Formula; Space group; System; Functional; Electronic DOS in a window of about ±0.4 eV centered on the Fermi energy [states/eV per atom]
Ti4Se5S3; Pm; -; optB86b-vdW; 0.319
tetragonal Au₂Pd₁₀SSe; I4/mmm; +2% [001] uniaxial strain, lateral dimensions fixed; mTASK; 0.583